First-principles data

Compound & Space group & System & Functional & Result \\
\hline
trigonal ScAl5N6 & P31m, no. 157 & (10-10)-oriented surface, 14.3 Å film & DFT-HSE06 & electron affinity 2.37 eV \\
tetragonal BaNiSnGe2 & I4mm, no. 107 & Pt on the Ni site, 1 in 5 & DFT-PBEsol & substitution energy -1.00 eV \\
six-layer hexagonal BaRuO3 & - & Fe on the Ru site (site 2 of 2), 1 in 6 & TASK & density of states within about 0.4 eV of the Fermi level 0.311 states/eV per atom; spin polarisation near the Fermi level -10.55 %; net spin moment of the cell 8.02 μB; largest spin moment on one atom 4.015 μB \\
BiInMn2O6 & R3 & Sb substituting for Bi, 1 in 4 & DFT-r2SCAN & net spin moment of the cell 34 μB; largest spin moment on one atom 4.200 μB \\